DFT results

1. Co1 I1 O6 Rh1 (No. 163): r²SCAN shifted to the HSE06 gap theoretical optical absorption onset relative to E_g 0.63 eV, direct absorption onset at α = 10 μm⁻¹ 3.26 eV, direct contribution to the absorption coefficient at 589 nm 0.00 per μm, theoretical maximum power conversion efficiency of a 0.5 μm thick solar cell from direct absorption 2.7 %
2. fangite (Tl₃AsS₄): r²SCAN+rVV10 shifted to the HSE06 gap theoretical optical absorption onset relative to E_g 0.40 eV, direct absorption onset at α = 10 μm⁻¹ 2.96 eV, direct contribution to the absorption coefficient at 589 nm 0.00 per μm, theoretical maximum power conversion efficiency of a 0.5 μm thick solar cell from direct absorption 12.0 %
3. Cs1 K2 O2 Pd1 (No. 58): r²SCAN+rVV10 shifted to the HSE06 gap theoretical optical absorption onset relative to E_g 0.08 eV, direct absorption onset at α = 10 μm⁻¹ 1.94 eV, direct contribution to the absorption coefficient at 589 nm 0.00 per μm, theoretical maximum power conversion efficiency of a 0.5 μm thick solar cell from direct absorption 8.3 %
4. Al2SbAs (I-42d): r²SCAN+rVV10 shifted to the HSE06 gap theoretical optical absorption onset relative to E_g 0.81 eV, direct absorption onset at α = 10 μm⁻¹ 3.07 eV, direct contribution to the absorption coefficient at 589 nm 0.00 per μm, theoretical maximum power conversion efficiency of a 0.5 μm thick solar cell from direct absorption 6.5 %
5. Mg1 Se3 Th1 (No. 63): r²SCAN shifted to the HSE06 gap theoretical optical absorption onset relative to E_g 1.07 eV, direct absorption onset at α = 10 μm⁻¹ 3.01 eV, direct contribution to the absorption coefficient at 589 nm 0.012 per μm, theoretical maximum power conversion efficiency of a 0.5 μm thick solar cell from direct absorption 6.2 %
6. LiCu3Ru2O6 (C2/m): r²SCAN shifted to the HSE06 gap theoretical optical absorption onset relative to E_g 0.10 eV, direct absorption onset at α = 10 μm⁻¹ 1.71 eV, direct contribution to the absorption coefficient at 589 nm 36 per μm, theoretical maximum power conversion efficiency of a 0.5 μm thick solar cell from direct absorption 28.0 %
7. Ag2 O7 V2 (No. 43): r²SCAN shifted to the HSE06 gap theoretical optical absorption onset relative to E_g 0.04 eV, direct absorption onset at α = 10 μm⁻¹ 1.96 eV, direct contribution to the absorption coefficient at 589 nm 43 per μm, theoretical maximum power conversion efficiency of a 0.5 μm thick solar cell from direct absorption 21.3 %
8. C₁₀H₁₂Br₄CuN₂ (No. 15): r²SCAN+rVV10 shifted to the HSE06 gap theoretical optical absorption onset relative to E_g 0.05 eV, direct absorption onset at α = 10 μm⁻¹ 3.04 eV, direct contribution to the absorption coefficient at 589 nm 0.00 per μm, theoretical maximum power conversion efficiency of a 0.5 μm thick solar cell from direct absorption 13.9 %
9. C₂₀H₁₀Br₂N₂ (No. 15): r²SCAN+rVV10 shifted to the HSE06 gap theoretical optical absorption onset relative to E_g 0.02 eV, direct absorption onset at α = 10 μm⁻¹ 2.87 eV, direct contribution to the absorption coefficient at 589 nm 0.00 per μm, theoretical maximum power conversion efficiency of a 0.5 μm thick solar cell from direct absorption 12.8 %
10. K2 Mg1 Pu2 Se6 (No. 12): r²SCAN+rVV10 shifted to the HSE06 gap theoretical optical absorption onset relative to E_g 0.18 eV, direct absorption onset at α = 10 μm⁻¹ 1.60 eV, direct contribution to the absorption coefficient at 589 nm 9.5 per μm, theoretical maximum power conversion efficiency of a 0.5 μm thick solar cell from direct absorption 28.0 %
11. Ag3 Bi1 Se3 (No. 161): r²SCAN+rVV10 shifted to the HSE06 gap theoretical optical absorption onset relative to E_g 0.71 eV, direct absorption onset at α = 10 μm⁻¹ 2.30 eV, direct contribution to the absorption coefficient at 589 nm 2.6 per μm, theoretical maximum power conversion efficiency of a 0.5 μm thick solar cell from direct absorption 13.8 %
12. F6 Sn2 V1 (No. 15): r²SCAN+U shifted to the HSE06 gap theoretical optical absorption onset relative to E_g 0.12 eV, direct absorption onset at α = 10 μm⁻¹ 4.83 eV, direct contribution to the absorption coefficient at 589 nm 0.00 per μm, theoretical maximum power conversion efficiency of a 0.5 μm thick solar cell from direct absorption 8.0 %
13. Au1 Bi2 Cs3 K2 (No. 166): r²SCAN+rVV10 shifted to the HSE06 gap theoretical optical absorption onset relative to E_g 0.53 eV, direct absorption onset at α = 10 μm⁻¹ 1.95 eV, direct contribution to the absorption coefficient at 589 nm 22 per μm, theoretical maximum power conversion efficiency of a 0.5 μm thick solar cell from direct absorption 18.6 %
14. Ag5 F8 Li1 (No. 5): r²SCAN shifted to the HSE06 gap theoretical optical absorption onset relative to E_g 0.12 eV, direct absorption onset at α = 10 μm⁻¹ 1.56 eV, direct contribution to the absorption coefficient at 589 nm 44 per μm, theoretical maximum power conversion efficiency of a 0.5 μm thick solar cell from direct absorption 28.3 %
15. C₁₈H₁₄BrN₃O₂ (No. 2): r²SCAN+rVV10 shifted to the HSE06 gap theoretical optical absorption onset relative to E_g 0.02 eV, direct absorption onset at α = 10 μm⁻¹ 2.36 eV, direct contribution to the absorption coefficient at 589 nm 0.00 per μm, theoretical maximum power conversion efficiency of a 0.5 μm thick solar cell from direct absorption 15.1 %
16. Bi1 Ga1 Hf2 Pd2 (No. 122): r²SCAN shifted to the HSE06 gap theoretical optical absorption onset relative to E_g 0.62 eV, direct absorption onset at α = 10 μm⁻¹ 1.47 eV, direct contribution to the absorption coefficient at 589 nm 43 per μm, theoretical maximum power conversion efficiency of a 0.5 μm thick solar cell from direct absorption 9.1 %